## clean (0001)-oriented α-Al2O3 surface, F atom (bonded to Al of the surface) of reacted SF4 (split into F3S (on O) and F (on Al)), surface concentration Γ = 0.73 nm⁻²
HSE06 ΔSCF on r2SCAN+rVV10 geometries results
remark: not checked against measurements; other products may be lower
ΔBE F 1s vs. gaseous SF4 reference averaged over 4 F atoms bonded to S: -4.52 eV

## pre-reaction complex of the gas-phase silylation InF3 + SiHCl3 → In(SiCl3)F2 + HF, S = 0
r2SCAN-D4//ωB97X-D3(BJ) results
remark: not checked against measurements
enthalpy minus the summed enthalpies of the isolated reactants, all at 298 K: -49.3 kJ/mol

## amorphous In-Ga-Zn oxide (In:Ga:Zn = 1:1:4), Ga atom (bonded to 4 O; 3.37 Å from the defect) at an O vacancy (charge +2; the missing O was bonded to 1 In, 1 Ga and 2 Zn; nearest metals Zn at 2.1 Å, Zn at 2.3 Å, Ga at 2.3 Å, In at 2.6 Å and Ga at 2.9 Å)
r2SCAN results
remark: such values missed their lab check; a learned potential made the glass
⁷¹Ga quadrupolar coupling constant C_Q: 14.0 MHz
asymmetry ηQ of the quadrupole coupling tensor: 0.86

## gaseous BMe2(OCH2CF3), name: dimethyl(2,2,2-trifluoroethoxy)borane
CCSD(T)//ωB97X-D3(BJ) results
remark: not checked against measurements
vertical ionization energy: 11.02 eV
first adiabatic ionization energy: 10.06 eV

## amorphous In-Ga-Zn-O (In:Ga:Zn = 2:1:2), Ga atom (neighbours O at 1.83, 1.87 and 1.88 Å; H at 1.61 Å; nearest metal In at 3.01 Å; 1.61 Å from the defect) at an O vacancy holding one H (charge 0; as H on metal; the missing O was bonded to 2 Ga and 1 Zn; nearest metals Ga at 1.7 Å, Zn at 1.9 Å, Ga at 2.3 Å, Zn at 3.0 Å and In at 3.4 Å)
r2SCAN results
remark: a learned potential made the glass; it may ionize in a larger cell; this form is never the stable one in HSE06
s-channel spin population in the atom's projector augmented-wave sphere: -0.001 electrons
atomic p spin population (PAW sphere): 0.005 electrons
spin-up minus spin-down d occupation in the atom's PAW sphere: 0.007 electrons

## beta-Si3N4 (space group P63/m), Si on N's site next to interstitial H, on the N site with 3 Si neighbours at a mean 1.74 Å, net spin 1 μB at charge +1 and 0 μB at charge 0
DD-r2SCAN + one-dimensional multiphonon theory with HSE06 coupling results
remark: one charge is never the lowest (negative U); from an extrapolated curve; such values missed their lab check badly, and real capture can be far faster
direct non-radiative multiphonon capture cross-section for holes at 300 K, defect initially in charge state 0: 8.7e-17 cm²

## a-GaZnO (Ga:Zn = 2:1), O atom (bonded to 2 Ga and 1 Zn; 3.52 Å from the defect) at an O vacancy holding one H (charge -1; as H on metal; the missing O was bonded to 2 Ga and 1 Zn; nearest metals Ga at 1.6 Å, Zn at 1.8 Å, Ga at 3.1 Å, Zn at 3.4 Å and Ga at 3.5 Å)
r2SCAN results
remark: not checked against measurements; a learned potential made the glass; metals trap two of the electrons; without the cell's charged background, about 0.2 eV higher per unit of positive charge; with the core hole its sign may differ
initial-state chemical shift of the O 1s binding energy from its mean in the defect-free film: -0.25 eV
initial-state O 1s core-level binding energy shift relative to the same atom in the defect-free structure: 0.20 eV

## Ti(N(CH3)2)2Cl2 adsorbed on Al-terminated Al3Ti(110) precovered with 5.0 C2H5 per nm², periodic surface cell of 1.4 square nanometres
rev-vdW-DF2 results
remark: this method missed its lab check on clean surfaces; it binds differently on the clean surface
coverage-induced change in adsorption energy from the clean surface (positive if weaker): 1.66 eV

## Co(CH3CH(CH3)NCHCNCH(CH3)CH3) adspecies on the (110) surface of Co/Si-terminated CoSi2
rev-vdW-DF2 results
net adsorbate charge (Bader partitioning of the electron density): -1.44 e
adsorbate-induced work function change, one adsorbate per 1.62 nm²: -0.85 eV
ω_max of the adsorbate (harmonic): 3030 1/cm

## CH3* + O* -> CH2* + OH* on Rh (100)
RPBE//rev-vdW-DF2 results
ETS − EIS, with the reactants adsorbed separately as the initial state: 0.98 eV

## bixbyite In2O3 (space group Ia-3), Si replacing In neighboring an O interstitial, charge -1, C1 symmetry, local vibrational mode: the 2nd highest of 6 found about its light atoms, mainly a stretch of O-Si
PBEsol at r2SCAN's lattice results
remark: its lab check passed, but had no case like this; further local modes may be missing
mode frequency (harmonic): 884 1/cm

## C on O's site near the interface of amorphous Al2O3 on β-Ga2O3(-201), 3.4 Å deep, β-Ga2O3 side of interface 1
HSE06 results
remark: one site in one model; a metastable level; includes a wider rearrangement of the stack; an unsure charge correction; its depth differs with its charge; this method missed its lab check
Fermi-level position of the +4/+3 charge-state crossover above the β-Ga2O3 VBM: 3.10 eV

## WC (space group P-6m2), interstitial Cd
optB86b-vdW on r2SCAN geometries results
remark: not checked against measurements; it pushes an atom of C off its site
Cd defect formation energy (reference: elemental bulk Cd): 14.20 eV

## the aqueous cleavage of the Ge-Ge bond of Ge(GeH3)2(OH)-GeH3 (a cluster model of germanium) by NH2O⁻, 3 further explicit waters, etchant at 1 mol/L, an alternative to the lowest path found, associative path
LC-ωPBE-D3(BJ)/SMD//B3LYP-D4 results
remark: this method missed its lab check; ωB97M-V's barriers for Ge and SiGe are far above those from measured etch rates
Gibbs free energy barrier at 25 °C (largest rise from the reactants or any preceding minimum): 94.4 kJ/mol

## gaseous CrCp(CO)(NO)⁺, doublet, cation of: carbonyl(cyclopentadienyl)(nitrosyl)chromium
ωB97X-D3(BJ) results
remark: a ground state's spin is unsure
q_Hirshfeld(Cr): 0.56 e
Hirshfeld charge on the Cp ligand: 0.29 e
Hirshfeld fragment charge of CO: 0.20 e
net Hirshfeld charge of the nitrosyl ligand: -0.05 e
Cr Hirshfeld spin population: 2.03
Hirshfeld spin density on the cyclopentadienyl ligand: -0.03

## the reaction SiFN(CH3)2* → SiN(CH3)2* + F* on Si/Ti-terminated C54-TiSi2(131) (axes a < b < c)
r2SCAN+rVV10//rev-vdW-DF2 results
remark: the same calculation in rev-vdW-DF2 missed its lab check
ETS − EIS, with the adsorbed reactant as initial state: 0.16 eV

## Mo3Si (space group Pm-3n), free-standing 0.74 nm thick (111) film, 11 atomic layers, both faces Si-terminated, 300 K, current along [10-1]
r2SCAN results
remark: not checked against measurements
ballistic conductance per unit width G/W: 3.22 G₀/nm
specific ballistic conductance Gb/A: 0.337 ×10¹⁵ S/m²
conductance per unit cross section relative to bulk in the ballistic limit: 0.431
conductivity relative to bulk at the same constant relaxation time: 0.116

## Ga dangling bond (backed by three N) after H addition, near the interface of Si3N4 on the polar faces of GaN, 0.6 Å from the Si3N4/Ga-face GaN(0001) interface (interface 1), on the GaN side
HISS results
remark: one site in one model; a lower structure may be missing; not checked against measurements
binding energy relative to an isolated H atom with the Fermi level at midgap of GaN (positive = bound): 2.48 eV

## α-cristobalite SiO2(101) slab bearing 4.9 single silanols (≡Si-OH) per square nanometer of surface, band of the O-H stretch of hydrogen-bonded OH bonded to Si (mixed with the O-H stretch of weakly hydrogen-bonded OH bonded to Hf and Si; the lower in wavenumber of 2 such; one mode per cell) at the reacting site after the step O-HfCl3* + HCOOH → O-HfCl2(O2CH)* + HCl (earlier: HfCl4 binds at O-H and loses Cl as HCl), slab model with a cell area of 1.6 nm²
rev-vdW-DF2 results
remark: such values missed their lab check in r2SCAN+rVV10; the product may have lower forms
harmonic normal-mode frequency: 3455 1/cm

## added Ti atom in a-Si3N4, charge state q = +1, arithmetic mean over cells
r2SCAN results
remark: a learned potential made the glass
Bader net charge qB of Ti at the top of the migration barrier: 1.52 e
N↑ − N↓ at the saddle point of migration: 1 Bohr magnetons
nearest-neighbor distance of Ti at the transition state of migration: 1.98 angstrom
host strain energy at the saddle point of the hop: 5.17 eV

## the aqueous equilibrium [TiO(C2H5NO2)(H2O)4]²⁺ + C2H5NO2 ⇌ [TiO(C2H5NO2)2(H2O)3]²⁺ + H2O, ligand, in any protonation state: glycinate
ωB97M-V/C-PCM//B3LYP-D4 with no outer waters results
remark: not checked against measurements, and ωB97M-V/SMD's mean absolute error on binding constants is 9.3 log units
decimal logarithm of the equilibrium constant K at 25 °C: 11.9

## a Si dangling bond (backed by one Ge, one O and one Si) near the interface of HfO2/SiO2 on Si0.5Ge0.5(001) strained to Si, 0.4 Å into the Si0.5Ge0.5 from interface 4, the lower (001) face of Si0.5Ge0.5 against SiO2, total charge 0, reaction: Si• + H2O → Si-OH + H
HSE06 results
remark: one path at one site in one model; the molecule starts bonded to another atom; the released atom ends up bonded, not free; not checked against measurements
initial-state energy, EIS, with the lone neutral dangling bond and H2O in the gas phase as the energy zero: -1.17 eV

## amorphous In-Ga-Zn-O (In:Ga:Zn = 1:2:1), O atom (bonded to 2 In, 1 Ga and 1 Zn; 3.08 Å from the defect) at an O vacancy holding two H (charge +2; as one H on metal and a hydroxyl; the missing O was bonded to 2 Ga and 1 Zn; nearest metals Ga at 1.7 Å, Zn at 2.1 Å, Ga at 2.9 Å, Ga at 3.1 Å and Zn at 3.3 Å)
r2SCAN results
remark: such values missed their lab check; a learned potential made the glass; includes a lasting rearrangement of the glass
NQCC C_Q for ¹⁷O: -1.74 MHz
asymmetry ηQ of the quadrupole coupling tensor: 0.32

## reaction Ir(hfac)(CO)2* → Ir(CF3C(O)CC(CF3)O)(CO)2* + H* on Ir(211) precovered with 5.5 H per nm², 1.82 nm² cell, hfac: hexafluoroacetylacetonate
harmonic transition-state theory on r2SCAN+rVV10//rev-vdW-DF2 results
remark: the same calculation in rev-vdW-DF2 missed its lab check on clean surfaces' barriers; may be too fast, as any rise to the separated fragments isn't counted
log10 k_fwd (s⁻¹) at 200 °C: 0.0
log10 k_fwd (s⁻¹) at 300 °C: 2.3
log10 k_fwd (s⁻¹) at 400 °C: 3.9
log10(sr) at 300 °C, with sr the reactive sticking coefficient without blocking by the layer: 0.0